In3Ga3S2Te4 (Cm), sheet, 1 layer by PET-MAD-S 1.6+D3(BJ) (machine-learned potential) => cleavage energy 0.3 J m⁻²
La4Ti2N4Te3S (Amm2) by SevenNet-l3i5 (machine-learned potential) => modulus of rigidity (Hill average) 35.78 GPa, VRH Young's modulus 88.87 GPa, highest phonon frequency at q = 0 for the cell used in the calculation 584.0 1/cm, alloy formation enthalpy from the I4/mmm parent compounds La2TiN2S2 and La2TiN2Te2 12.86 meV/atom, Poisson's ratio (Voigt–Reuss–Hill average) 0.242, polycrystalline longitudinal elastic wave velocity v_l 4.088 km/s